| Compound | Symmetry | System | Method | Remark | Result |
|---|---|---|---|---|---|
| NiSi | Pnma | C-C pair (C off-centre on a vacant Ni site), MnP type structure, 96-site supercell, 5.11 Å apart, on lattice sites 4.08 Å apart, sharing no host neighbours, each C beside 4 Si and 1 Ni | RPBE on rescaled r2SCAN geometries | not checked against measurements; may include binding to the vacancy beside C; the interaction reaches far, so further shells and periodic images may matter | E_b (positive if bound) 0.153 eV |
| zinc(II) oxide | - | Cu-Li pair (CuZn–LiZn), charge -1, spin 1/2, about Cs symmetry, nucleus: O with 3 Zn at 1.96 to 1.97 Å and 1 Cu at 2.01 Å, 2.01 Å from the atom with the most spin, mean of 2 alike | PBEsol on HSE06 geometries | the sign means little, as η is near 1 | ¹⁷O C_Q 0.74 MHz |
| ZnTe (F-43m) with N on 3.12% of the Te sites (5.6×10²⁰ cm⁻³) | - | periodic array of neutral dopants, at the undoped r2SCAN+rVV10 lattice, no spin-orbit coupling | TASK on r2SCAN geometries | not checked against measurements | change in VBM energy due to doping, with the host atom cores as reference -0.016 eV; Bloch character retained by the valence band edge 94 %; N character of the VBM 1.4 %; ΔE_CBM (doped minus undoped, host cores aligned) -0.565 eV; unfolded spectral weight of the conduction band minimum 51 %; N character of the CBM 5.8 % |
| amorphous gallium zinc oxide with an atomic Ga:Zn ratio of 2:1 | - | O atom (bonded to 2 Ga and 1 Zn; 3.03 Å from the defect) at an O vacancy holding one H (charge +1; as H on metal; the missing O was bonded to 2 Ga and 1 Zn; nearest metals Ga at 1.6 Å, Zn at 1.9 Å, Ga at 2.1 Å, Zn at 3.4 Å and Zn at 3.7 Å) | HSE06 on r2SCAN geometries | such values missed their lab check; a learned potential made the glass | ¹⁷O quadrupolar coupling constant C_Q -5.14 MHz |
| indium(III) phosphide | F4̄3m, cubic | ordered Ge-for-In substitution (1 per 8 In sites), In₇GeP₈ (F4̄3m), uncharged cell, stretched in the [111] direction with all other strains free to relax | r2SCAN | - | volume strain ε_V in tension at ε = 1% 0.4 %; volume strain ε_V in tension at ε = 2.5% 1.1 %; volume strain ε_V in tension at ε = 5% 2.3 %; volume strain ε_V in tension at ε = 7.5% 3.6 %; volume strain ε_V in tension at ε = 10% 5.1 %; volume strain ε_V in tension at ε = 12.5% 6.8 % |
| ScAl | Pm-3m | Os migration by the vacancy mechanism, starting from Os on Sc's site and a vacancy of Sc, whose lowest pair has Os moved to Al's site, rich limits set by the pure elements or spontaneous vacancies, ignoring other compounds | RPBE on r2SCAN geometries | the same calculation in r2SCAN missed its lab check; diffusion in real samples may be far faster | Sc-rich activation energy for diffusion via equilibrium vacancies 2.07 eV; Al-rich activation energy for diffusion via equilibrium vacancies 1.21 eV |
| Si(OH)₃–Si(SiH₃)₂GeH₃ molecule in water | - | dash indicates the target bond, before onset of attack | ωB97M-V/SMD//B3LYP-D4 | - | Wiberg bond order (WBO) of the silicon–silicon bond to the leaving group 0.88; partial charge on the central Si from IAO population analysis 1.59 e; q_IAO(leaving Si) -0.25 e; HOMO energy -9.617 eV; energy of the lowest unoccupied molecular orbital (which may be diffuse) 0.720 eV |
| elementary step CH₂CHCH₂* + * → CH₂CHCH* + H* on Ni₂Al₃(101̄1) with Al termination | - | - | harmonic transition-state theory on rev-vdW-DF2 | this method missed its lab check on barriers | log10(k_f/s⁻¹) at 200 °C 1.0; log10(k_f/s⁻¹) at 300 °C 3.2; log10(k_f/s⁻¹) at 400 °C 4.8; log10 k_b (s⁻¹ per site, unit coverages) at 300 °C 3.4 |